Computed values

compound & space group & case & theory & remark & result & measured \\
\hline
Li9Ca2AlNF13 & I4/mmm & - & r2SCAN & - & average volume per atom 9 A^3/atom & - \\
rock-salt BaSe & Fm-3m & - & r2SCAN+rVV10 & - & computed energy band gap 2.3 eV & band gap = 3.42 eV (NaCl structure, 2 K, indirect, X-Gamma) \\
Rb4Ho4TcGe & P21/m & - & r2SCAN & - & formation enthalpy -0.2 eV/atom & - \\
Hf12W3Ir49 & Fm-3m & - & r2SCAN & - & ρ 20.82 g/cm3; energy relative to the most stable decomposition products -3 meV atom⁻¹; cohesive energy (E_coh) 7.74 eV/atom; DOS at EF 0.49 per eV per atom & - \\
Cs2Ga6Ge3Te14 & P-3m1 & - & r2SCAN+rVV10 & - & net spin moment 0.0 Bohr magnetons per atom & - \\
ScMn3Si & Cmcm & - & r2SCAN & - & average volume per atom 15 A^3/atom & - \\
Mo5S16 & P1 & - & HSE06 & - & computed direct gap Eg^dir 2.06 eV; computed fundamental gap including spin–orbit effects 1.93 eV & - \\
Hf2Mo & Cmcm & - & r2SCAN & - & net spin moment 0.0 Bohr magnetons per atom & - \\
Zr2WB4N & R-3m & - & r2SCAN & - & bulk modulus B0 283 GPa & - \\
CaHg2F6 & P-31m & - & r2SCAN & - & average volume per atom 16 A^3/atom & - \\
La3Ru7 & P321 & - & r2SCAN & - & average volume per atom 20 A^3/atom & - \\
CdSb4S4 & P-3m1 & - & r2SCAN+D4 & - & modulus of elasticity in shear 16 GPa; modulus of elasticity 41 GPa & - \\
Hf2W4Co6Si & R-3m & - & r2SCAN & - & bulk modulus B0 263 GPa & - \\
Ni4PtCu & Amm2 & - & r2SCAN & - & net spin moment 0.5 Bohr magnetons per atom & - \\
orthorhombic AgInS2 & - & (110) face & r2SCAN & may be polar & surface formation energy 0.5 J/m2 & - \\
K5Ag4TbCu4F32 & P4 & - & HSE06 & 4f levels left out & computed direct gap Eg^dir 3.64 eV & - \\
Fe3Pt5 & Ibam & - & r2SCAN & - & average volume per atom 14 A^3/atom & - \\
SrLaMo & P4/nmm & - & r2SCAN & - & average volume per atom 37 A^3/atom & - \\
C40 CrSi2 & - & - & r2SCAN & - & ρ 5.17 g/cm3; energy relative to the most stable decomposition products 21 meV atom⁻¹; cohesive energy (E_coh) 4.52 eV/atom & density = 5 g/cm³ (hexagonal, theoretical density) \\
La2TiAu4O2 & Cmce & - & r2SCAN & - & formation enthalpy -1.6 eV/atom & - \\
Fe4ZnAl5 & P4/m & - & r2SCAN & - & ρ 5.50 g/cm3; cohesive energy (E_coh) 3.99 eV/atom; DOS at EF 0.287 per eV per atom & - \\
Na7TaMo4Tc3O24 & P1 & - & r2SCAN+U, by a search for non-collinear orders & - & total magnetization from a noncollinear calculation 0.00 μB per formula unit & - \\
CsCl-type CsAu & Pm-3m & - & r2SCAN & - & net spin moment 0.0 Bohr magnetons per atom & - \\
MgScNb2N5 & P2/m & - & r2SCAN & - & net spin moment 0.0 Bohr magnetons per atom & - \\